Computed values

Compound & System & Method & Remark & Energy with respect to bulk rutile (P42/mnm) and gas-phase H$_{2}$O at 0 K [meV per cation] & Energy of the parent bulk crystal relative to bulk rutile (P42/mnm) [meV per cation] \\
\hline
Pbcn GeO$_{2}$ (110) slab model (α-PbO$_{2}$ prototype, 4 cation layers, no substrate) & top and bottom surfaces each with 3 H$_{2}$O added per 33 Å², Miller indices of the 4.3 × 5.3 × 4.8 Å cell & PBEsol on r2SCAN+rVV10 geometries & not checked against measurements & -102.2 & 98.0 \\